Formula & Case & Theory & Remark & Transition level above valence band of 4H-SiC (+1/-1) [eV] \\
\hline
interstitial H near the interface of nitrided SiO2 on the polar faces of 4H-SiC & 4.9 Å into the 4H-SiC from interface 1, the Si face, (0001), of 4H-SiC against nitrided SiO2, bonded to 1 C + 1 Si at charge +1, bonded to 4 Si at charge -1 & r2SCAN meta-GGA & one site in one model; its depth differs with its charge; the same calculation in HSE06 missed its lab check & 1.39 \\